First-principles data

AlSi12C12NH (No. 164)
functional: r2SCAN meta-GGA
enthalpy of formation: -0.4 eV/atom

KPbBiTeO6 (R-3)
functional: r2SCANh
theoretical direct band gap: 4.01 eV
theoretical band gap in the presence of spin-orbit coupling: 3.88 eV
mass density: 6.59 g/cc
signed distance to the hull of all other phases (positive above): 18 meV/atom